First-principles data

C_O in the TaN(001)/a-SiO₂/TaN(001) stack with 4.0 excess O per nm², N = 8.0×10¹³ cm⁻², 2.3 Å from the electrode's outermost plane at interface 1, site with 1 Si and 1 Ta bonds | LAK (remark: one site in one model; not checked against measurements) | E^f(EF = EF,electrode) with atomic chemical potentials μ from graphite and molecular O₂ 6.17 eV